WMo2VTe8 in Pm, +1% biaxial strain in the (001) plane; PBE+D3(BJ); longest center-to-vertex distance in the Te coordination polyhedron 2.829 angstrom; ε_zz (z normal to the (001) plane) -0.719 %
orthorhombic Ru2CTe in Pmn2_1, -1.6% equibiaxial strain in (001); DFT-PBE; longest center-to-vertex distance in the Te coordination polyhedron 3.067 angstrom; ε_zz (z normal to the (001) plane) 2.201 %
Ag2InGaTe4 in Ama2, -1% biaxial strain in the (001) plane; DFT-PBE; longest center-to-vertex distance in the Te coordination polyhedron 3.000 angstrom; ε_zz (z normal to the (001) plane) 1.346 %
Pb3Se2Te in C2/c, -0.8% biaxial strain in the (100) plane; DFT-PBE; longest center-to-vertex distance in the Te coordination polyhedron 3.258 angstrom; ε_zz (z normal to the (100) plane) 0.843 %
orthorhombic MoTeO6 in Pmn2_1, -1% equibiaxial strain in (010); rev-vdW-DF2; longest center-to-vertex distance in the Te coordination polyhedron 1.990 angstrom; ε_zz (z normal to the (010) plane) 1.232 %
monoclinic RuSTe in Cm, +2% equibiaxial strain in (001); DFT-PBEsol; longest center-to-vertex distance in the Te coordination polyhedron 2.871 angstrom; ε_zz (z normal to the (001) plane) -1.975 %
orthorhombic Pb8S2Se3Te3 in Pmm2, [001] axis strained uniaxially by +2%; DFT-PBE; longest center-to-vertex distance in the Te coordination polyhedron 3.642 angstrom; average transverse strain -0.280 %
WMo3Te8 in Pmm2, -1% uniaxial strain along [001]; rev-vdW-DF2; longest center-to-vertex distance in the Te coordination polyhedron 2.736 angstrom; average transverse strain 0.205 %
orthorhombic Cd2HgTe3 in C222, +2% equibiaxial strain in (001); DFT-PBE; longest center-to-vertex distance in the Te coordination polyhedron 2.896 angstrom; ε_zz (z normal to the (001) plane) -2.625 %
rhombohedral AuGaSeTe in R3m, -0.5% equibiaxial strain in (0001); DFT-PBEsol (remark: doubtful); longest center-to-vertex distance in the Te coordination polyhedron 2.887 angstrom
monoclinic ordered Sb2Se0.5Te2.5 in C2/m, [100] axis strained uniaxially by -0.5%; DFT (LDA); longest center-to-vertex distance in the Te coordination polyhedron 3.097 angstrom; average transverse strain 0.134 %
monoclinic ordered MoSe0.75Te1.25 in Pm, -2% equibiaxial strain in (001); PBE+D3(BJ); longest center-to-vertex distance in the Te coordination polyhedron 2.788 angstrom; ε_zz (z normal to the (001) plane) 2.587 %
monoclinic Bi2Sb2SeTe5 in Cm, [010] axis strained uniaxially by +4.5%; PBE+D3(BJ); longest center-to-vertex distance in the Te coordination polyhedron 3.267 angstrom; average transverse strain -1.541 %
orthorhombic BiNbTe4 in Imma, +0.5% equibiaxial strain in (010); DFT-r2SCAN; longest center-to-vertex distance in the Te coordination polyhedron 3.396 angstrom; ε_zz (z normal to the (010) plane) -0.595 %
monoclinic ordered WSe1.25Te0.75 in Cm, [001] axis strained uniaxially by +0.75%; PBE+D3(BJ); longest center-to-vertex distance in the Te coordination polyhedron 2.729 angstrom; average transverse strain -0.125 %
Cd2SeTe in Pmn21; DFT-r2SCAN; longest center-to-vertex distance in the Te coordination polyhedron 2.835 angstrom